Crystal & Symmetry & Theory & Result \\
\hline
Mg3Al & Fm-3m & DFT (PBEsol) & lowest optical-branch frequency at the BZ center (negative for an imaginary mode) 166.7 1/cm \\
Cs2AgAuCd2Se4 & C2/m & r²SCAN+D3(BJ)-ATM & direction-averaged optical dielectric constant 5.030; static refractive index n(0) averaged over directions 2.243 \\
orthorhombic InAgSTe & No. 24 & evGW@r²SCAN & computed VBM–CBM gap 1.06 eV \\
TiGa2Al & I-4m2 & DFT (r2SCAN) & bulk resistivity at room temperature 11.0 uOhm cm \\